Formula & Space group & Case & Functional & Remark & Result & measured \\
\hline
monoclinic NaCuMnSe2 & No. 8 & neutral manganese monovacancy, 30-atom cell & DFT (PBEsol) & doubtful: the moment doesn't fit the electron count, so bands are partly filled on this k-mesh & total spin moment ms of the cell 4.431 μ_B; largest local magnetic moment (spin contribution) 3.851 μ_B & - \\
monoclinic Hf3Nb3TiC7 & No. 8 & neutral carbon self-interstitial, 42-atom cell, from the pure elements & r2SCAN+SOC & doubtful: it includes the strain energy of another functional's geometry & defect formation enthalpy ΔHf 3.33 eV & - \\
triclinic Sn3SiAs4S4 & No. 1 & - & rev-vdW-DF2 & - & average volume per atom 26.1 Å3/atom & - \\
tetragonal PrCu2Ge2 & No. 139 & - & PBEsol+U & - & magnetic moment per atom 0.41 μB/atom & - \\
tetragonal Sc10Ag8TlCd & No. 139 & - & DFT (PBEsol) & - & DOS near EF (about ±0.4 eV) 1.006 states/eV per atom; mixing enthalpy with respect to P4/mmm Sc5Ag4Cd and P4/mmm Sc5Ag4Tl -3.127 meV per atom & - \\
Ca4IrO6 & R-3c & - & r2SCAN meta-GGA & - & unit-cell edge length a 9.321 Å; lattice parameter c 11.14 Å & a = 9.303, c = 11.086 Å (K4CdCl6 type) \\
rhombohedral CoPtGe4 & No. 166 & nickel atom occupying a platinum lattice site, 1 in 4 & r2SCAN meta-GGA & - & substitutional energy 0.59 eV & - \\
monoclinic Rb2OsF2Br4 & No. 12 & gallium atom occupying an osmium lattice site, 1 in 4 & DFT (PBEsol) & - & substitutional energy -2.96 eV & - \\
K2CdSnS4 & C2 & - & MACE-MPA-0 (machine-learned potential) & - & G_VRH 9.46 GPa; VRH Young's modulus 24.85 GPa; Voigt-Reuss-Hill Poisson ratio ν_VRH 0.314; polycrystalline longitudinal sound velocity 3.387 km s⁻¹; shear sound speed (polycrystalline) 1.764 km s⁻¹; Debye temperature from elastic constants 189.4 K & - \\
Ta5Mo & P-3m1 & - & r2SCAN meta-GGA & - & DOS near EF (about ±0.4 eV) 1.068 states/eV per atom & - \\
delafossite CuAlO2 & No. 166 & silver atom occupying an aluminum lattice site, 1 in 16 & r2SCAN+rVV10 & - & calculated largest gap near EF 1.906 eV; calculated highest occupied to lowest unoccupied eigenvalue gap 0.147 eV & - \\
tetragonal BaRh2Zn2 & No. 139 & (100) slab, 4.5 Å film & r2SCAN meta-GGA & - & specific surface energy 0.98 J m⁻² & - \\